First-principles data

- the reaction Ru(CO)4* → Ru(CO)3* + CO* on Ru/Si-terminated CsCl-type RuSi(110) precovered with 14.4 Si per nm², 0.97 nm² cell: optB88-vdW//rev-vdW-DF2 (remark: the same calculation in rev-vdW-DF2 missed its lab check on clean surfaces' barriers; the clean surface's value is doubtful) transition-state energy relative to that on the clean surface, both referenced to the gas phase 1.13 eV
- AlN(0001), with NH2 on three in four of the top Al atoms and NH3 on the rest, recoil ejection of NH3 from the surface, kick along the outward normal to the group NH3 as a whole, which has 1 N-Al bond to the surface and whose N lies 0.61 Å below the highest atom, 1.00 nm² cell at 0 K, one trajectory after a recoil of 2.618 eV: r2SCAN molecular dynamics (remark: may be off, as the trajectory didn't conserve energy well) NH3 restoring force (t = 154.3 fs) 0.11 eV/Å
- Cu (Fm-3m), (100) cleavage through a layer of substitutional Pd on Cu sites, 3.92 Pd atoms/nm² (1 per 4 primitive surface cells), charge-neutral supercell, cleaved between atomic layers 1.79 Å apart: PBEsol on rescaled r2SCAN geometries (remark: not checked against measurements) relaxed W_sep (total for the two surfaces) 3.62 J m-2
- SnF4(001), reaction Sn* + 4 F* + 4 Zn(C2H5)2(g) → Sn vacancy + Sn(C2H5)4(g) + 4 ZnF(C2H5)(g) at a top Sn atom (originally bonded to 6 F), 1.65 nm² cell: r2SCAN+rVV10 (remark: this method missed its lab check on which materials etch) energy of the overall reaction per atom removed 2.78 eV
- wurtzite GaN (P63mc), Li on Ga's site next to Zn on Ga's site, net spin 2 μB at charge -1 and 1 μB at charge -2: r2SCAN (remark: the pair isn't bound at some charges; such values missed their lab check) relaxation energy in charge state -1, from the equilibrium geometry of charge state -2 0.20 eV, mean number of phonons emitted (Huang–Rhys factor) on relaxing in charge state -1 from the charge -2 geometry 3.3, effective phonon energy ħΩ in charge state -1, along the -1/-2 configuration coordinate 31 meV, relaxation energy in charge state -2, from the equilibrium geometry of charge state -1 0.23 eV, mean number of phonons emitted (Huang–Rhys factor) on relaxing in charge state -2 from the charge -1 geometry 3.8, effective phonon energy ħΩ in charge state -2, along the -1/-2 configuration coordinate 40 meV
- zircon (ZrSiO4), substitutional N on the O site next to the O vacancy, charge +2, spin 1/2, about Cs symmetry, nucleus: O with 1 Si at 1.63 Å and 2 Zr at 2.10 to 2.37 Å, 2.94 Å from the atom with the most spin, mean of 2 alike: r2SCAN on HSE06 geometries ¹⁷O quadrupolar coupling constant CQ -2.57 MHz, Voronoi atomic spin population ρ 0.016 electrons
- SiH2Cl2* → SiH2Cl* + Cl* on Ni/Si-terminated NiSi(111) with 1.9 EtCp/nm² preadsorbed, in-plane cell area 1.54 nm²: harmonic transition-state theory on r2SCAN+rVV10//rev-vdW-DF2 (remark: the same calculation in rev-vdW-DF2 missed its lab check on clean surfaces' barriers; an adsorbed state may be short-lived; only an estimate, as no saddle converged) log10 of the rate constant of the forward reaction in s⁻¹ at 200 °C 12.4, log10 of the rate constant of the forward reaction in s⁻¹ at 300 °C 12.2, log10 of the rate constant of the forward reaction in s⁻¹ at 400 °C 12.0
- H split-off from the Ru(C6H6)(chd) adsorbate, leaving Ru(cyclo[CCHCHCHCHCH])(chd)* and H*, on Ru(0001) precoated with 3.8 CO per square nanometre, 1.59 nm² cell, chd: 1,3-cyclohexadiene: harmonic transition-state theory on r2SCAN+rVV10//rev-vdW-DF2 (remark: the same calculation in rev-vdW-DF2 missed its lab check on clean surfaces' barriers; an adsorbate's ring lies on the surface, and has nearly left its metal) log10 of the site-normalized backward rate constant in s⁻¹ at unit coverages, 300 °C -16.3
- a-In-Ga-O (cation ratio In:Ga = 2:1), O atom (bonded to 3 In at 2.07 to 2.20 Å), defect-free, melt-quenched sample 4: r2SCAN (remark: such values missed their lab check; a learned potential made the glass) ¹⁷O quadrupolar coupling constant C_Q 2.62 MHz, η (EFG) 0.15
- Nb self-diffusion along the Σ5 (210)[001] symmetric tilt grain boundary in bcc Nb: r2SCAN (remark: this method missed its lab check) niobium vacancy migration barrier in the [001] direction 0.64 eV, niobium vacancy migration barrier in the [1-20] direction 1.42 eV, self-interstitial migration barrier along [001] (Nb) 0.01 eV
- AlSb (F-43m), Al primary knock-on atom (PKA), E_recoil = 9.95 eV, single run, T = 0 K, N = 144 atoms, CN = 4 (Sb), PKA direction [-1 1 0.2], 43° off the PKA→Sb bond vector, impact parameter b = 0.6 Å to Al 4.3 Å ahead: PBEsol on r2SCAN geometries (remark: not checked against measurements) excess potential energy ΔE_pot over the pristine lattice at the trajectory's highest-energy snapshot 6.97 eV
- amorphous indium gallium zinc oxide with an atomic ratio of In:Ga:Zn = 2:1:1, O atom (bonded to 2 Ga and 2 Zn at 1.87 to 2.31 Å), defect-free, melt-quenched sample 8: HSE06 on r2SCAN geometries (remark: such values missed their lab check; a learned potential made the glass) ¹⁷O quadrupolar coupling constant C_Q -3.16 MHz
- the aqueous cleavage of the Si-Si bond of Si(OH)3-Si(OH)3 (a cluster model of silicon) by F⁻, 3 further explicit waters, etchant at 1 mol/L, associative path: LC-ωPBE-D3(BJ)/SMD//B3LYP-D4 (remark: this method missed its lab check; the change with temperature is unreliable) common logarithm of the transition-state theory (TST) rate per bond per second in 1 molar etchant at 80 °C -2.7
- isolated-molecule (gas-phase) reaction Ti(CH3CH(CH3)O)4 + HCl → Ti(CH3CH(CH3)O)3Cl + CH3CH(CH3)OH: ωB97M-V//ωB97X-D3(BJ) (remark: this method missed its lab check on transition metals' reaction enthalpies) ΔH of reaction at 298 K -27.0 kJ mol⁻¹, reaction Gibbs free energy (T = 100 °C, p = 1 bar) -41.3 kJ mol⁻¹, reaction Gibbs free energy (T = 200 °C, p = 1 bar) -45.8 kJ mol⁻¹, reaction Gibbs free energy (T = 300 °C, p = 1 bar) -50.2 kJ mol⁻¹, reaction Gibbs free energy (T = 400 °C, p = 1 bar) -54.8 kJ mol⁻¹
- amorphous In-Ga-Zn oxide (In:Ga:Zn = 1:3:2), O atom (bonded to 2 Ga and 1 Zn; 3.89 Å from the defect) at interstitial H (charge -1; as H on metal; nearest metals Ga at 1.6 Å, Zn at 2.3 Å, Zn at 2.4 Å, Ga at 2.7 Å and Zn at 3.1 Å): LAK on r2SCAN geometries (remark: such values missed their lab check; a learned potential made the glass; usually not the lowest form at this charge) ¹⁷O quadrupolar coupling constant C_Q 4.37 MHz
- short-circuited W(110)/Pca2_1-HfO2(001)/W(110) heterostructure, 8 cation planes thick, bcc W strained to fit the film, abrupt single-domain model, polarization counted from cubic fluorite, with 1/2 O removed for each outermost cation at its top interface, at the bottom electrode: TASK on r2SCAN+rVV10 geometries (remark: the same calculation in r2SCAN+rVV10 missed its lab check; includes any change in the interface's bonding) electron barrier with polarization pointing away from the electrode minus that with it pointing toward the electrode -0.72 eV